Computed values

Formula & Case & Theory & Remark & non-dissociative adsorption energy (negative if bound) [eV] \\
\hline
TiN (100), bare & tricarbonyl(trimethylenemethane)ruthenium adsorbed on a full inhibitor layer of dichlorodimethylsilane (bound by SiMe2Cl2 → SiC2H6Cl* + Cl*; 1.7 per nm²), 1.78 nm² cell & optB88-vdW//r2SCAN+rVV10 & not checked against measurements; its electronic state is in doubt & -1.16 \\
a-HfO$_2$ with a surface OH coverage of 6.7 per nm² & tetrakis(dimethylamido)hafnium adsorbed on a full inhibitor layer of butanoic acid (bound by nPrCOOH + OH* → C4H7O2* + H2O; 5.0 per nm²), 1.19 nm² cell & r2SCAN+rVV10 & not checked against measurements; one patch of a glass that a learned potential made & -0.70 \\
a-SiO$_2$ with a surface OH coverage of 4.1 per nm² & H2O adsorbed on a full inhibitor layer of (dimethylamino)dimethyl(octyl)silane (bound by SiMe2(nOct)(NMe2) + H* → SiC10H23* + C2H7N; 2.8 per nm²), 1.45 nm² cell & optB88-vdW//r2SCAN+rVV10 & r2SCAN+rVV10 missed its lab check on layers' densities and losses; one patch of a glass that a learned potential made; the reference surface relaxed to a lower form; the slab has a lower form & -0.41 \\
bare W(110) & MoOCl4 adsorbed on a full inhibitor layer of aniline (bound by aniline → C6H6N* + ½ H2; 2.7 per nm²), less one molecule per cell,, 1.48 nm² cell & optB88-vdW//r2SCAN+rVV10 & not checked against measurements & -5.51 \\